First-principles data

Compound  Symmetry  System  Functional  Remark  Electron work function [eV]
SrCu<sub>2</sub>Sn  R-3m  (11-20) face, t<sub>film</sub> = 4.4 Å  DFT-PBEsol  -  3.5
AuGeP<sub>2</sub>  I-42d  (110) face, t<sub>film</sub> = 5.9 Å  DFT-PBEsol  -  5.1
CoPdP  P4/nmm  (100) face, t<sub>film</sub> = 5.3 Å  DFT-PBEsol  -  4.9
NiAgCu<sub>2</sub>Al<sub>6</sub>  P3m1  (11-20) face, t<sub>film</sub> = 8.3 Å  hybrid DFT (HSE06)  -  4.7
Mn<sub>8</sub>N  -  (111) film, with a thickness of about 8 Å  DFT-PBEsol  doubtful  5.2
Zr<sub>3</sub>Au  P4/mmm  (110) face, t<sub>film</sub> = 6.8 Å  r²SCAN+SOC  -  3.8
Au<sub>4</sub>Cu  I4/mmm  (101) face, t<sub>film</sub> = 8.5 Å  DFT-PBEsol  -  5.1
Mg<sub>2</sub>SeI<sub>2</sub>  -  neutral Mg vacancy in a sheet, supercell of 35 atoms  PBEsol+D3  -  6.2
Ca<sub>2</sub>PtAu  P2<sub>1</sub>/m  (010) face, t<sub>film</sub> = 6.6 Å  r²SCAN+SOC  -  3.2
Pd2Te  I4/mmm  (001) surface, 8.2 Å film  r²SCAN+rVV10  -  4.4
Ca<sub>2</sub>IrPdZn  Imm2  (100) face, t<sub>film</sub> = 4.2 Å  DFT (r2SCAN)  -  3.3
BaCuSn  C2/m  (110) face, t<sub>film</sub> = 8.3 Å  r²SCAN+SOC  -  3.9
VNi<sub>5</sub>  C2/m  (110) face, t<sub>film</sub> = 12.5 Å  hybrid DFT (HSE06)  -  4.7
BaAu<sub>2</sub>GaAl  P4/nmm  (100) face, t<sub>film</sub> = 6.9 Å  r²SCAN+SOC  -  3.3
AuAg2  Immm  (100) surface, 8.5 Å film  MS0  doubtful  4.4
VPt<sub>7</sub>  I4/mmm  (100) face, t<sub>film</sub> = 5.8 Å  hybrid DFT (HSE06)  -  5.4
MgHfIr2  P4/mmm  (110) surface, 9.1 Å film  DFT (LDA)  -  4.4
ScHf3Te8  C2/m  sheet, 2 layers  HSE06+D3(BJ)  doubtful  5.7
Sc<sub>3</sub>Ir<sub>2</sub>Zn  P4/mmm  (101) face, t<sub>film</sub> = 12.1 Å  v2-sregTM  -  3.9
ordered CdS<sub>0.75</sub>Se<sub>0.25</sub>  C2/m  (010) face, t<sub>film</sub> = 9.6 Å  DFT (r2SCAN)  -  5.0
HfTiMoNi  P4mm  (110) face, t<sub>film</sub> = 9.0 Å  DFT-PBEsol  -  4.3
Y5PtSe4  I4/mmm  (100) surface, 6.0 Å film  DFT-PBEsol  -  3.1
Sc2Ti2Ge2N  I4/mmm  (100) surface, 6.0 Å film  DFT-PBEsol  -  3.7
Sc<sub>2</sub>NiAl<sub>4</sub>Si<sub>2</sub>  -  (001) film, with a thickness of about 9 Å, orientation given in the ordered crystal's own axes  TM  -  3.2
Ta2NbAsP2  Amm2  (010) surface, 10.0 Å film  vdW-DF2  -  4.7
Pd<sub>8</sub>Te  -  (110) film, roughly 12 Å in thickness, outermost Pd sites occupied by Pt  HISS  doubtful: this k-mesh is coarse for a metal  5.7
WCrFeAl  F-43m  (110) surface, 8.3 Å film  DFT (r2SCAN)  doubtful  4.9
MgYPdAg  F-43m  (110) face, t<sub>film</sub> = 21.6 Å  r²SCAN+D3(BJ)  -  3.3
Mg<sub>3</sub>Pd  P6<sub>3</sub>/mmc  (11-20) face, t<sub>film</sub> = 4.6 Å  SCAN+rVV10  doubtful  3.5
Ti<sub>3</sub>VCN<sub>3</sub>  R3m  (11-20) face, t<sub>film</sub> = 5.9 Å  HSEsol  -  3.6
BaMgBi<sub>2</sub>  P4/nmm  (100) face, t<sub>film</sub> = 7.0 Å  hybrid DFT (HSE06)  -  3.9
La<sub>3</sub>Al<sub>3</sub>Si  Imm2  (010) face, t<sub>film</sub> = 4.4 Å  HSE12+SOC  -  3.1